{"compound": "4H-SiC", "space_group": "P63mc", "system": "Ga on Si's site next to Ga on Si's site, 4H polytype, charge -1, spin 1/2, on the hexagonal site of Si and the hexagonal site of Si, about Cs symmetry, nucleus: C with 3 Si at 1.85 to 1.87 Å and 1 Ga at 2.03 Å, 3.14 Å from the atom with the most spin, mean of 2 alike", "method": "DD-PBE0 on HSE06 geometries", "¹³C Fermi contact term a [MHz]": 16.6, "b(¹³C) (where A∥ = a + 2b) [MHz]": 12.4, "Voronoi spin population of the atom [electrons]": 0.122}